First-principles data

HSE06 on r2SCAN geometries run on InGaZnO₄ (amorphous), O atom (bonded to 1 In, 1 Ga and 2 Zn at 1.91 to 2.19 Å), quenched structure 3, no defects (remark: such values missed their lab check; a learned potential made the glass) finished: quadrupole coupling C_Q of ¹⁷O = 2.56 MHz